## Ga3AlZn4Ag4Te12 [P1]
DFT (LDA) results
remark: doubtful: it includes the strain energy of another functional's geometry
AgZnGaTe3–AgZnAlTe3 mixing energy (Cm endmembers as reference): 0.745 meV atom⁻¹

## GaAlZn2Ag2Te6 [P1]
TM results
remark: doubtful: it includes the strain energy of another functional's geometry
AgZnGaTe3–AgZnAlTe3 mixing energy (Cm endmembers as reference): 0.212 meV atom⁻¹

## GaAl3Zn4Ag4Te12 [P1]
DFT-r2SCAN results
AgZnGaTe3–AgZnAlTe3 mixing energy (Cm endmembers as reference): 0.141 meV atom⁻¹